First-principles data

When GeMn₄Se₂ (C2/m) is calculated with r2SCAN, the net magnetic moment μ is 0.00 μB/atom.
When Cl₂Mn₂Te (I-4m2) is calculated with r2SCAN+rVV10, the net magnetic moment μ is 0.00 μB/atom.
When TiRuTeO7 (P212121) is calculated with r2SCAN+rVV10, the net magnetic moment μ is 0.00 μB/atom.
When NiPd₆Sn (Fm-3m) is calculated with PBEsol, the net magnetic moment μ is 0.13 μB/atom.
We ran r2SCAN+U on Al₂O₁₂W₃ (Pbcn) and found that its net magnetic moment μ is 0.00 μB/atom.
We ran PBEsol on Be₂O₇Sb₂ (P-1) and found that its net magnetic moment μ is 0.00 μB/atom.
We ran r2SCAN on Al₂Fe₂Si₃ (P4₂/n) and found that its net magnetic moment μ is 0.00 μB/atom.
We ran r2SCAN on AlN₂OP (C2/c) and found that its net magnetic moment μ is 0.00 μB/atom.
We ran r2SCAN on C₄Nb₃Ti (Cmmm) and found that its net magnetic moment μ is 0.00 μB/atom.
When BeCaO₂ (I-42d) is calculated with r2SCAN, the net magnetic moment μ is 0.00 μB/atom.
When FeGaO₉Zn₆ (P6₃/mmc) is calculated with r2SCAN+U, the net magnetic moment μ is 0.00 μB/atom.
We ran r2SCAN on beta-NaFeO2-type MgN₂Si and found that its net magnetic moment μ is 0.00 μB/atom.